* barium silver gold antimonide BaAgAuSb2 (space group P4/nmm): r2SCAN+rVV10 5p-projected electron count per Ba site in the occupied bands 6.0, normalized first moment of the occupied Ba 5p projected density of states about EF -13.85 eV, 4d-projected electron count per Ag site in the occupied bands 9.9, normalized first moment of the occupied Ag 4d projected density of states about EF -4.84 eV, 5d-projected electron count per Au site in the occupied bands 9.7, normalized first moment of the occupied Au 5d projected density of states about EF -5.05 eV
* chromium protactinium chloride CrPaCl6 (space group C2/m): r2SCAN+U+rVV10 3d-projected electron count per Cr site in the occupied bands 4.6, centroid of the occupied Cr 3d PDOS (E_VBM = 0) -2.75 eV, 6d-projected electron count per Pa site in the occupied bands 2.1, 5f-projected electron count per Pa site in the occupied bands 1.8, centroid of the occupied Pa 5f PDOS (E_VBM = 0) -1.51 eV, 3p-projected electron count per Cl site in the occupied bands 5.3
* PTe2O7 (space group Pca2_1): DFT-r2SCAN 3p-projected electron count per P site in the occupied bands 1.0, centroid of the occupied P 3p PDOS (E_VBM = 0) -5.75 eV, 5s-projected electron count per Te site in the occupied bands 1.4, centroid of the occupied Te 5s PDOS (E_VBM = 0) -8.85 eV, 5p-projected electron count per Te site in the occupied bands 1.7, centroid of the occupied Te 5p PDOS (E_VBM = 0) -5.57 eV
* Ra2HIO6 (space group Cm): DFT-r2SCAN 1s-projected electron count per H site in the occupied bands 0.3, centroid of the occupied H 1s PDOS (E_VBM = 0) -6.31 eV, 5p-projected electron count per I site in the occupied bands 1.5, centroid of the occupied I 5p PDOS (E_VBM = 0) -5.45 eV, 2p-projected electron count per O site in the occupied bands 5.1, centroid of the occupied O 2p PDOS (E_VBM = 0) -1.95 eV
* La3Ni2Au4 (space group C2/m): DFT-r2SCAN 5d-projected electron count per La site in the occupied bands 2.2, normalized first moment of the occupied La 5d projected density of states about EF -2.70 eV, 4f-projected electron count per La site in the occupied bands 0.2, normalized first moment of the occupied La 4f projected density of states about EF -2.23 eV, 3d-projected electron count per Ni site in the occupied bands 8.9, normalized first moment of the occupied Ni 3d projected density of states about EF -1.30 eV
* Ca2MnSbO6 (space group P-1): r2SCAN+U 3d-projected electron count per Mn site in the occupied bands 4.9, centroid of the occupied Mn 3d PDOS (E_VBM = 0) -3.43 eV, 5s-projected electron count per Sb site in the occupied bands 0.7, centroid of the occupied Sb 5s PDOS (E_VBM = 0) -8.42 eV, 5p-projected electron count per Sb site in the occupied bands 1.1, centroid of the occupied Sb 5p PDOS (E_VBM = 0) -5.15 eV
* Nb-Co-Bi compound Nb4Co5Bi5 (space group I-4): DFT-r2SCAN 6p-projected electron count per Bi site in the occupied bands 3.5, centroid of the occupied Bi 6p PDOS (E_VBM = 0) -3.18 eV
* GaSnO(BO3) (space group Pnma): DFT-r2SCAN 4s-projected electron count per Ga site in the occupied bands 0.5, centroid of the occupied Ga 4s PDOS (E_VBM = 0) -7.36 eV, 4p-projected electron count per Ga site in the occupied bands 0.8, centroid of the occupied Ga 4p PDOS (E_VBM = 0) -5.45 eV, 5s-projected electron count per Sn site in the occupied bands 1.6, centroid of the occupied Sn 5s PDOS (E_VBM = 0) -4.07 eV